We ran r2SCAN+rVV10 on a bilayer of α-In2Se3 (fourfold side down) on α-In2Se3 (fourfold side up) with its upper layer shifted 1/6 of the cell's long diagonal from AcBbA AbBcA stacking (sites lettered from the bottom, anions in capitals, AcBbA BcCaB is at 1/3) (remark: not checked against measurements; a layer's own planes slip at some shifts, so it may keep its form only by symmetry) and found that its interlayer sliding energy measured from the AcBbA BcCaB registry is 49.78 meV per unit cell, its vertical distance between the nearest atomic planes of adjacent layers is 3.373 Å and its potential step (top vacuum minus bottom vacuum) is -34.2 mV.